Calculated properties

| Compound | Space group | Case | Method | out-of-plane displacement of outer selenium atoms (positive away from the slab centre) [angstrom] |
|---|---|---|---|---|
| antimony selenide(010) | P2$_{1}$/c | top layer Se, then Se and 2 Sb | r2SCAN+rVV10 | -0.03 |